Calculated properties

PET-OMAD-S (machine-learned potential) run on Pt3Ag7 (#25) finished: lowest optical phonon at the zone centre (negative if imaginary) = 32.90 cm⁻¹
DFT (PBEsol) run on Sc4ZrN5 (#71) finished: lowest optical phonon at the zone centre (negative if imaginary) = 162.9 cm⁻¹
PET-OMAD-S (machine-learned potential) run on Hf4MoGe3 (#140) finished: lowest optical phonon at the zone centre (negative if imaginary) = 60.37 cm⁻¹
MACE-MPA-0 (machine-learned potential) run on Al6PAs5 (#5) finished: lowest optical phonon at the zone centre (negative if imaginary) = 103.0 cm⁻¹
DFT (PBEsol) run on Ti4AuIn3 (#123) finished: lowest optical phonon at the zone centre (negative if imaginary) = 57.30 cm⁻¹
SevenNet-0+D3(BJ) (machine-learned potential) run on In3GaSe2S2 (#6) finished: lowest optical phonon at the zone centre (negative if imaginary) = 33.00 cm⁻¹
MACE-MPA-0 (machine-learned potential) run on CoAgCu (C2/m) finished: lowest optical phonon at the zone centre (negative if imaginary) = 75.62 cm⁻¹
DFT (PBEsol) run on Sr2NF (#227) finished: lowest optical phonon at the zone centre (negative if imaginary) = 97.29 cm⁻¹
DFT (PBEsol) run on Sc4HfPd5 (#123) finished: lowest optical phonon at the zone centre (negative if imaginary) = 43.07 cm⁻¹
PET-OMat-S (machine-learned potential) run on TiTa2Nb2 (#12) finished: lowest optical phonon at the zone centre (negative if imaginary) = 82.71 cm⁻¹
DFT (PBEsol) run on Co2Pt5Ni3 (#12) finished: lowest optical phonon at the zone centre (negative if imaginary) = 81.98 cm⁻¹
PET-OMAD-S (machine-learned potential) run on Ag5Cu2 (#12) finished: lowest optical phonon at the zone centre (negative if imaginary) = 73.99 cm⁻¹
EAM (force field) run on CoNi3 (#166) finished: lowest optical phonon at the zone centre (negative if imaginary) = 99.80 cm⁻¹
DFT (PBEsol) run on Li2PbF6 (#162) finished: lowest optical phonon at the zone centre (negative if imaginary) = 130.4 cm⁻¹
SevenNet-0 (machine-learned potential) run on La5IrGa2 (#55) finished: lowest optical phonon at the zone centre (negative if imaginary) = -25.05 cm⁻¹
DFT (PBEsol) run on In2Ti2O7 (#12) finished: lowest optical phonon at the zone centre (negative if imaginary) = 100.8 cm⁻¹, mean electronic relative permittivity = 4.551, long-wavelength refractive index (mean over directions) = 2.133
DFT (PBEsol) run on BaIrCu (#12) finished: lowest optical phonon at the zone centre (negative if imaginary) = 62.20 cm⁻¹
MACE-MPA-0 (machine-learned potential) run on TiPdAl (#194) finished: lowest optical phonon at the zone centre (negative if imaginary) = 53.73 cm⁻¹
DFT (PBEsol) run on Pt7Ag2 (#162) finished: lowest optical phonon at the zone centre (negative if imaginary) = 62.26 cm⁻¹
SevenNet-0 (machine-learned potential) run on Nb2W5 (#166) finished: lowest optical phonon at the zone centre (negative if imaginary) = 67.87 cm⁻¹
Stillinger-Weber (force field) run on Cd5SSeTe3 (#160) finished: lowest optical phonon at the zone centre (negative if imaginary) = 33.53 cm⁻¹
PET-OMat-S (machine-learned potential) run on Fe2Ir (#63) (remark: not the ground state) finished: lowest optical phonon at the zone centre (negative if imaginary) = 96.62 cm⁻¹
DFT (PBEsol) run on Ni6In2C (#225) finished: lowest optical phonon at the zone centre (negative if imaginary) = 93.80 cm⁻¹
EAM (force field) run on Co2NiCu (I-4m2) finished: lowest optical phonon at the zone centre (negative if imaginary) = 195.5 cm⁻¹